a tetragonal SnF4(001)/tetragonal YPO4(110) stack was studied in r2SCAN+rVV10 with HSE06 band edges, where its valence band offset of SnF4 with respect to YPO4 equals -1.76 eV and its conduction band offset of SnF4 with respect to YPO4 equals -4.09 eV.
Within r2SCAN+rVV10 with HSE06 band edges, a rhombohedral KLuS2(10-14)/rhombohedral MoS2(0001) stack is found to have a valence band offset of KLuS2 with respect to MoS2 of 0.32 eV and a conduction band offset of KLuS2 with respect to MoS2 of 2.19 eV.